DFT results

H loss from adsorbed N₂H₄ to give NH₂NH* and H* on Rh(111) after preadsorption of 1.3 C5H5 per nm², 1.57 nm² cell; r²SCAN+rVV10//rev-vdW-DF2 (remark: the same calculation in rev-vdW-DF2 missed its lab check on clean surfaces' barriers; the slab's lower magnetic state isn't used); activation energy (Ea) relative to the adsorbed reactant state 0.77 eV; Ea of the reverse step, with the products adsorbed apart as the reference 1.32 eV
reaction Ru(cymene)(chd)* → Ru(chd)* + cymene* on Ru(10-15) precovered with 5.9 NH per nm², 1.69 nm² cell, chd: 1,3-cyclohexadiene, cymene: p-cymene; r²SCAN+rVV10//rev-vdW-DF2 (remark: the same calculation in rev-vdW-DF2 missed its lab check on clean surfaces' barriers; the layer rearranges into a higher form than its reference, and a lower one may exist; an adsorbate's ring lies on the surface, and has nearly left its metal; an adsorbed state may be short-lived; the barrier may be far too high, as the path may not begin at the reactant's lowest pose; the search may have missed a lower arrangement of the layer); activation energy (Ea) relative to the adsorbed reactant state 1.24 eV